Task: estimate the r2SCAN result for CeIr2Sn2 in P4/nmm.
Answer: bulk modulus B_0 135 GPa

Task: estimate the HSEsol result for Rb2AgAuCl6 in I4/mmm.
Answer: computed band-gap energy 1.34 eV

Task: estimate the r2SCAN result for Sr2CaWO6 in R3m.
Answer: enthalpy of formation -2.99 eV atom⁻¹

Q: What does r2SCAN+U give for LuFe2HfO6 in P21/m?
A: The enthalpy of formation is -2.83 eV atom⁻¹.

Q: What does r2SCAN+rVV10 give for TlAuS2 in P3121?
A: The density is 8.37 g/cm3 and the cohesion energy is 3.20 eV atom⁻¹.

Task: estimate the PBE result for HfNi5 in P6/mmm.
Answer: enthalpy of formation -0.29 eV atom⁻¹

Q: What does r2SCAN give for LiMn2C2 in I4/mmm?
A: The enthalpy of formation is 0.17 eV atom⁻¹.

Task: estimate the DFT (HSE06) result for MnO2 in Fd-3m (start: HSE06).
Answer: E_g (HSE06 starting point for G₀W₀) 3.13 eV

Q: What does r2SCAN give for Ba2SrWO6 in Fm-3m?
A: The computed lowest direct bandgap is 3.30 eV.

Task: estimate the PBEsol+DMFT at 600 K result for Li2FeO3 in C2/m (double counting: following, kelvin: 600).
Answer: proportion of states on the magnetic ions at that gap's poorer edge 46 %

Q: What does r2SCAN give for Zr2As in P4/nmm?
A: The density is 7.19 g/cm3, the E_compound − E_competing phases is 66 meV atom⁻¹, the cohesion energy is 5.73 eV atom⁻¹ and the total density of states (TDOS) at E_F is 0.48 per eV per atom.

Q: What does HSE06 give for Cd2GeSiAs4 in I-4?
A: The computed band-gap energy is 1.01 eV.

Task: estimate the r2SCAN result for Ba3FeN3 in P63/m.
Answer: density 5.36 g/cm3 and E_compound − E_competing phases -57 meV atom⁻¹

Q: What does a study of an altermagnet's splitting in HSE06 (with r2SCAN+U+rVV10's k-mesh correction) give for CrVBr4 in C2/c?
A: The HSE06 mean altermagnetic band splitting is 0.041 eV.

Task: estimate the r2SCAN+rVV10 fit to orders, mean field result for V2SIBr in P2/m (transition: Néel).
Answer: MFA antiferromagnetic transition temperature T_N by energy-mapping analysis 1170 K

Task: estimate the r2SCAN result for sodium borofluoride (NaBF4) in I41/a.
Answer: net magnetization 0.00 Bohr magnetons per atom